Simulation summary

| crystal | symmetry | system | functional | remark | result |
|---|---|---|---|---|---|
| CsMgTlTe2 | C2/m | - | DFT-PBEsol | - | shear modulus (Hill average) 6.90 GPa; Young's modulus (Hill average) 17.77 GPa; Poisson's ratio (Hill average) 0.288; longitudinal speed of sound in a polycrystal 2.103 km/s; transverse speed of sound in a polycrystal 1.147 km/s; elastic Debye temperature 112.3 K |
| InGa3N3As | Cm | (010) surface, 7.0 Å film | optB88-vdW | doubtful: it includes the strain energy of another functional's geometry | surface energy 0.6 J/m2 |